Computed values

r2SCAN+rVV10 gives AgAuBr2 (C2/m, monoclinic) an EFG tensor eigenvalue Vzz for Ag of 9.79 ×10²¹ V/m², a silver electric field gradient (EFG) asymmetry parameter of 0.02, an EFG tensor eigenvalue Vzz for Br of 36.7 ×10²¹ V/m², a bromine electric field gradient (EFG) asymmetry parameter of 0.06, an abs(CQ) for Br of 274 MHz and a frequency of the uppermost Br NQR line of 137 MHz.
r2SCAN+rVV10 gives SrCa5Po6 (C2/m, monoclinic) a cell volume per atom of 35.2 Å³ per atom.
r2SCAN gives Na2SeO4 (Fddd) a bulk modulus B0 of 43 GPa.
r2SCAN gives CuInZrSe3 (P21/m, monoclinic) a number of electrons in occupied 3d states per Cu atom of 9.7, an occupied Cu 3d band center relative to the valence band maximum of -2.63 eV, a number of electrons in occupied 5s states per In atom of 1.8, an occupied In 5s band center relative to the valence band maximum of -3.59 eV, a number of electrons in occupied 5p states per In atom of 1.0 and a number of electrons in occupied 4d states per Zr atom of 2.7.
r2SCAN predicts that YPd5Au2 (Pbam) has an interband imaginary permittivity ε″ at 0.5 eV of 55, an interband imaginary permittivity ε″ at 0.75 eV of 44, an interband imaginary permittivity ε″ at 1 eV of 44, an interband imaginary permittivity ε″ at 1.25 eV of 35, an interband imaginary permittivity ε″ at 1.5 eV of 29 and an interband imaginary permittivity ε″ at 2 eV of 18.
r2SCAN predicts that Ni4Rh3 (C2/m) has a cell volume per atom of 12.2 Å³ per atom.
r2SCAN predicts that Rh3Ga (I4/mmm, tetragonal) has a shear modulus G of 98.3 GPa, a modulus of elasticity in tension of 260 GPa, a Poisson ratio (ν) of 0.32, a theoretical density of 11.4 g/cm³, a bulk modulus B of 241 GPa and an A^U of 0.65.
r2SCAN+rVV10 predicts that RbLiTcBr6 (P-31c, trigonal) has a splitting between the top valence band and the next same-spin band of 0.00 eV.
r2SCAN gives SrSc2Ni9 (R-3m, rhombohedral) a dNN(Ni–Ni) of 2.39 Å, a closest Sc–Ni contact distance of 2.79 Å and a closest Sr–Ni contact distance of 2.83 Å.
r2SCAN gives TaNbIr2Ge2 (Pm, monoclinic) a closest Ir–Ge contact distance of 2.58 Å, a closest Nb–Ir contact distance of 2.59 Å and a closest Ta–Ir contact distance of 2.59 Å.
r2SCAN predicts that La2Cu2O2TeSe (P4mm, tetragonal) has an abs(CQ) for O of 0.299 MHz, a frequency of the uppermost O NQR line of 0.082 MHz, an EFG tensor eigenvalue Vzz for Te of 7.66 ×10²¹ V/m², a tellurium electric field gradient (EFG) asymmetry parameter of 0.00, an EFG tensor eigenvalue Vzz for Se of -3.28 ×10²¹ V/m² and a selenium electric field gradient (EFG) asymmetry parameter of 0.00.
r2SCAN+rVV10 predicts that C20H16Cl6N4O4 (P-1) has a calculated direct gap Eg^dir of 0.86 eV.
r2SCAN predicts that RuTa4S8 (P63/mmc, hexagonal) has an average Bader charge of Ru of 0.68 e, an average Bader charge of Ta of 1.70 e and an average Bader charge of S of -0.94 e.
r2SCAN shifted to the HSE06 gap predicts that TiNF (P4/nmm, tetragonal) has a calculated optical absorption onset relative to Eg of 0.72 eV, a direct-transition absorption onset at α = 10 × 10⁴ cm⁻¹ of 2.31 eV, a direct optical absorption coefficient α at λ = 589 nm of 0.00 per μm and a limiting efficiency of a 0.5-micrometre-thick solar cell based on the direct absorption spectrum of 10.8 %.
r2SCAN gives Rh2HfAl (I4/mmm, tetragonal) an EFG tensor eigenvalue Vzz for Al of -0.07 ×10²¹ V/m², an aluminum electric field gradient (EFG) asymmetry parameter of 0.00, an abs(CQ) for Al of 0.248 MHz and a frequency of the uppermost Al NQR line of 0.074 MHz.
r2SCAN gives NiIr3 (I4/mmm, tetragonal) an average Bader charge of Ni of 0.38 e and an average Bader charge of Ir of -0.13 e.
r2SCAN predicts that Ag4B9Se9 (P-1, triclinic) has a cell volume per atom of 20.6 Å³ per atom.
r2SCAN gives TiW4B6 (Cmmm, orthorhombic) a N(EF) with SOC of 0.34 per eV per atom and an E_coh (SOC) of 7.12 eV/atom.
r2SCAN predicts that Ba2Ir2In3 (C2/m, monoclinic) has a reflectivity for light of wavelength 450 nm of 46 %, a reflectivity for light of wavelength 550 nm of 44 %, a reflectivity for light of wavelength 633 nm of 48 % and a reflectivity for light of wavelength 650 nm of 49 %.
r2SCAN gives Ti2PdAuAl2 (P-6m2, hexagonal) a Ti local moment of 0.69 μB, a Pd local moment of 0.06 μB and an Au local moment of 0.04 μB.
r2SCAN predicts that the 99Ru Mössbauer spectrum of Ru2Ga13 (P-1) has a ruthenium isomer shift referenced to metallic ruthenium of -0.51 mm/s, an e²qQ for Ru of -0.17 mm/s, an EFG tensor eigenvalue Vzz for Ru of -2.17 ×10²¹ V/m² and a ruthenium electric field gradient (EFG) asymmetry parameter of 0.38.
HSE06 gives BiPaTe4 (P2/m, monoclinic) a calculated energy band gap of 1.41 eV.
r2SCAN+rVV10 predicts that Nb3InBi5 (P6/mmm) has a reflection dip wavelength λ_dip of 630 nm and a R at the reflectance dip of 48 %.
r2SCAN+U predicts that Ni2MnTi3(PO4)6 (R3, rhombohedral) has an EFG tensor eigenvalue Vzz for Mn of 3.12 ×10²¹ V/m², a manganese electric field gradient (EFG) asymmetry parameter of 0.00, an abs(CQ) for Mn of 24.9 MHz and a frequency of the uppermost Mn NQR line of 7.47 MHz.
r2SCAN predicts that ScZnGa (P63mc, hexagonal) has an EFG tensor eigenvalue Vzz for Sc of -1.95 ×10²¹ V/m², a scandium electric field gradient (EFG) asymmetry parameter of 0.00, an abs(CQ) for Sc of 10.3 MHz, a frequency of the uppermost Sc NQR line of 2.22 MHz, an EFG tensor eigenvalue Vzz for Zn of 2.94 ×10²¹ V/m² and a zinc electric field gradient (EFG) asymmetry parameter of 0.00.
r2SCAN+rVV10 predicts that BaB2S4 (R-3, rhombohedral) has an electron effective mass m* of 1.70 mₑ.
r2SCAN predicts that La2Pd5Cu2 (P4/mmm) has a dNN(Cu–Cu) of 2.28 Å, a closest Pd–Cu contact distance of 2.52 Å, a closest La–Pd contact distance of 2.96 Å, a dNN(Pd–Pd) of 2.96 Å and a closest La–Cu contact distance of 3.20 Å.
r2SCAN predicts that Zr2TiPd4Sb4 (I-42m, tetragonal) has an in-plane (ab) hole effective mass of 0.42 mₑ.
r2SCAN predicts that TaNb6Pt (Amm2) has an average Bader charge of Ta of 0.31 e, an average Bader charge of Nb of 0.27 e and an average Bader charge of Pt of -1.93 e.
HSE06 predicts that Rb3Nd2PmS6 (C2/m) (remark: 4f levels left out) has a calculated energy band gap of 3.13 eV.
r2SCAN+rVV10 gives TlCdCl2F (P21/m) an EFG tensor eigenvalue Vzz for Tl of 7.62 ×10²¹ V/m², a thallium electric field gradient (EFG) asymmetry parameter of 0.80, an EFG tensor eigenvalue Vzz for Cd of 3.39 ×10²¹ V/m², a cadmium electric field gradient (EFG) asymmetry parameter of 0.35, an EFG tensor eigenvalue Vzz for F of 4.16 ×10²¹ V/m² and a fluorine electric field gradient (EFG) asymmetry parameter of 0.15.
r2SCAN+U predicts that Mg6ZnMnO8 (P4/mmm, tetragonal) has a calculated energy band gap of 2.37 eV.